Computed values

Calculations on the clean Au(100) surface after uptake of 8.9 S atoms/nm² (1.34 nm² cell) with r²SCAN+rVV10 (remark: a rebuilt layer, which a real surface needn't reach; from a provisional projection) yield a mean ICOHP of the intact back bonds to Au before the modification (surface Au bonded to 1 S of the added atoms) of -0.67 eV and a mean ICOHP of the intact back bonds to Au after the modification (surface Au bonded to 1 S of the added atoms) of -0.63 eV.